indium phosphide (InP), pair made of a phosphorus-on-indium antisite defect and a magnesium dopant on an indium site (PIn–MgIn), charge 0, spin 1/2, about C1 symmetry, nucleus: P with 3 In at 2.56 to 2.57 Å and 1 P at 2.64 Å, with the most spin by HSE06 (remark: the isotropic part lacks core polarization) => smallest-magnitude principal value of the ³¹P hyperfine tensor 680 MHz, ³¹P principal hyperfine coupling constant (intermediate in magnitude) 681 MHz, largest-magnitude principal value of the ³¹P hyperfine tensor 1012 MHz